DFT results

| Formula | Space group | System | Theory | Cell volume per atom [Å3/atom] |
|---|---|---|---|---|
| Ag₂CoLa₄ | C2/m, #12 | at 6 GPa | hybrid DFT (HSE06) | 24.5 |